Simulation summary

Ga3Al4As7 (R3m), 14% unlike-species pairs, R3m ordering by GFN1-xTB (tight binding) -> energy difference ΔE with respect to the R3m arrangement having 29% dissimilar-atom pairs 7.282 meV atom⁻¹